LiCd2GaS4 in I-42m / r2SCAN meta-GGA / formation energy: -1.0 eV/atom